Formula & Space group & Theory & Remark & Enthalpy of mixing ΔH_mix from the Pmmm end members Y3InN4 and Al3InN4 [meV per atom] \\
\hline
orthorhombic Y2AlInN4 & Pmm2 & r2SCAN meta-GGA & doubtful: the cell and its end members may not have kept one structure & 116.8 \\